According to rev-vdW-DF2//r2SCAN+rVV10, the removal of one surface atom as H2O(g) on initially clean, siloxane-terminated α-quartz SiO₂(0001) surface after adsorption of 3.5 HF molecules per nm² (1.44 nm² cell) (remark: not checked against measurements; a rebuilt layer, which a real surface needn't reach; an upper bound) has a lowest-energy removal cost among the sites examined, any ligands taken off the surface of 1.45 eV.
According to r2SCAN ΔSCF on r2SCAN+rVV10 geometries, a C atom (bonded to 2 H and 2 C) of intact adsorbed EtCOOH on hydroxylated monoclinic HfO₂ (-111) facet with 2.3 terminal OH and 2.3 μ-OH groups per nm² (coverage 0.76 per nm²) (remark: not checked against measurements; at best metastable, as a reacted form is lower) has a core-level C 1s binding-energy shift (relative to C bonded to 2 H and 2 C in gaseous EtCOOH) of -0.64 eV, an initial-state part of the C 1s shift (relative to C bonded to 2 H and 2 C in gaseous EtCOOH) of 0.41 eV and a final-state (screening) part of the C 1s shift (relative to C bonded to 2 H and 2 C in gaseous EtCOOH) of -1.05 eV.
At the r2SCAN level, aluminum-doped Si₃Ge (P-4m2) containing 2.5×10²⁰ cm⁻³ of substitutional Al_Si (0.694% of that sublattice) (ordered alloy, periodic array of neutral dopants, site beside 2 Si and 2 Ge, at the undoped r2SCAN lattice, site symmetry mm2, no spin-orbit coupling) (remark: the same calculation in HSE06 missed its lab check; another form is close in energy, and other methods may prefer it) shows a free-hole optical mass m_opt of 0.325 m₀ and an unscreened plasma energy ħω_p of 1.03 eV.
According to PBEsol on HSE06 geometries, C_O in hexagonal lanthanum oxide (charge -1, spin 1/2, on the O site with 6 La at a mean 2.73 Å, about D3d symmetry, nucleus: C with 6 La at 2.73 to 2.74 Å, part of the defect and with the most spin) has a ¹³C isotropic hyperfine parameter a_iso of 27.1 MHz, a dipolar part of the ¹³C hyperfine interaction, (A∥ − A_iso)/2 of 52.2 MHz and a N↑ − N↓ in the atom's Voronoi cell of 0.762 electrons.
According to TASK on r2SCAN geometries, thallium-doped germanium (Fd-3m) with a substitutional dopant concentration of 6.8×10²⁰ cm⁻³ (1.56 at.%) (periodic array of neutral dopants, at the undoped r2SCAN lattice, no spin-orbit coupling, conduction band edge taken at L) (remark: the same calculation in HSE06 missed its lab check; the band edge that is followed isn't the host's outermost in this method) has a calculated Δ(EC − EV) on doping for the host-like band edges of -0.122 eV.
According to harmonic transition-state theory on optB88-vdW//rev-vdW-DF2, the reaction NH* → H* + N* on Co/Si-terminated CoSi(100) (remark: the same calculation in rev-vdW-DF2 missed its lab check on barriers) has a log10(k1/s⁻¹), forward step, T = 200 °C of -0.5, a log10(k1/s⁻¹), forward step, T = 300 °C of 1.9, a log10(k1/s⁻¹), forward step, T = 400 °C of 3.6 and a log10 of the site-normalized backward rate constant in s⁻¹ at unit coverages, 300 °C of 6.6.
According to transition-state theory on r2SCAN-D4//PBE0-D3(BJ), the gas-phase reaction GeH4 + H2O → GeH3(OH) + H2 (remark: not checked against measurements; the barrier from the reactants' complex may be much higher) has a lg(k′/s⁻¹) at 200 °C and 100 Pa coreactant partial pressure, pseudo-first-order of -15.9, a lg(k′/s⁻¹) at 300 °C and 100 Pa coreactant partial pressure, pseudo-first-order of -12.4 and a lg(k′/s⁻¹) at 400 °C and 100 Pa coreactant partial pressure, pseudo-first-order of -9.9.
At the ωB97M-V//r2SCAN+rVV10 level, the reaction Si3H8(g) + H* → SiH3* + Si2H6(g) (exchange with a surface group; the molecule's Si atom gives one of its own H atoms to the leaving group, and takes the surface's) at a surface Si atom on H-passivated Si(001)-(2×1) (2.36 nm² cell) (remark: not checked against measurements) shows a barrier height referenced to the adsorbed state of 1.90 eV, a ΔETS with reactants at infinite separation as reference of 1.29 eV, a reverse activation barrier measured from the adsorbed final state of 1.93 eV and a max(Ej − Ei) over all states i and later states j of the reaction path, including the desorbed state of 1.90 eV.
According to PBEsol, the (6 -1 1) free surface of nickel monoaluminide (NiAl) (Pm-3m) (unreconstructed, vicinal to Al-ended (100), second lowest-energy edge termination in PBEsol at midway chemical potentials, whose least coordinated atom is Al with 6 neighbours, stoichiometric) (remark: not checked against measurements) has a vacuum work function of 4.0 eV.
At the scalar-relativistic MP2 level, a pair of neutral C and Mn atoms in vacuum (lowest electronic state found, relative to the separate atoms) (remark: not checked against measurements) shows an interatomic potential energy U(r) at r = 0.35 Å of 882.5 eV, an interatomic potential energy U(r) at r = 0.4 Å of 633.1 eV, an interatomic potential energy U(r) at r = 0.45 Å of 464.0 eV, an interatomic potential energy U(r) at r = 0.5 Å of 340.9 eV, an interatomic potential energy U(r) at r = 0.6 Å of 182.2 eV and an interatomic potential energy U(r) at r = 0.7 Å of 97.98 eV.
At the r2SCAN-D4//ωB97X-D3(BJ) level, gaseous GaH3(CO) (name: carbonyltrihydridogallium) (remark: not checked against measurements) shows an IP_vert of 10.55 eV, an adiabatic ionization potential of 9.64 eV, an EA_ad of 0.81 eV and an anion VDE of 1.63 eV.
At the transition-state theory on r2SCAN+rVV10 level, the reaction Hf(NMe2)4 → C8H23HfN4* + H* (by C-H scission; Hf(NMe2)4 = tetrakis(dimethylamido)hafnium) at a full inhibitor layer of acetic acid (bound by AcOH → C2H3O* + O* + ½ H2; 3.9 per nm²), less one molecule per cell, on bare Mo(110) (1.54 nm² cell, gas at 10 Pa) (remark: not checked against measurements; an unconfirmed saddle; assumes that the H is carried off; with estimated vibrations) shows a log10(r_net / s⁻¹) per site at 150 °C, competing reactions neglected of 4.1, a log10(r_net / s⁻¹) per site at 250 °C, competing reactions neglected of 4.1 and a log10(r_net / s⁻¹) per site at 350 °C, competing reactions neglected of 4.0.
According to rev-vdW-DF2//r2SCAN+rVV10, the etch step *RhCl2 + *Cl → RhCl3(g) (the Rh is an adatom, and takes Cl from the terrace) on (111) surface of rhodium carrying 4.0 Cl per nm² on the terrace (0.99 nm² cell) (remark: not checked against measurements; a higher saddle may lie on the way; its electronic state is in doubt; r2SCAN+rVV10's magnetism here may be an artefact) has an E_act of 0.25 eV and a reverse reaction barrier with the products still adsorbed of 0.05 eV.
According to optB88-vdW//rev-vdW-DF2, the elementary step Ni(CH₂CHCH₂)₂* → Ni(CH₂CHCH₂)(CH₂CHCH)* + H* at the Ni/Si-terminated (111) surface of NiSi (remark: this method puts whole depositions too far uphill) has a reaction energy relative to isolated adsorbed species, without coadsorbate interactions of -0.68 eV.
According to TASK on r2SCAN geometries, β-Ga₂O₃:Ge (C2/m) with [Ge] = 3.2×10²¹ cm⁻³ (8.33% of the Ga sites) (periodic array of neutral dopants, site beside 4 O, at the undoped r2SCAN lattice, site symmetry m, no spin-orbit coupling) (remark: the same calculation in HSE06 missed its lab check; another form is close in energy, and other methods may prefer it) has an electron Drude effective mass of 0.565 m₀ and an unscreened plasma energy ħω_p of 2.78 eV.
At the PBEsol level, Hf1 Sb1 (Cmcm) (r2SCAN structure, axes a < b < c) shows a G/A (ballistic) across (001) of 0.279 ×10¹⁵ S/m², a G/A (ballistic) across (100) of 0.279 ×10¹⁵ S/m², a G/A (ballistic) across (010) of 0.255 ×10¹⁵ S/m², a G/A (ballistic) across (110) of 0.273 ×10¹⁵ S/m², a G/A (ballistic) across (101) of 0.277 ×10¹⁵ S/m² and a G/A (ballistic) across (011) of 0.271 ×10¹⁵ S/m².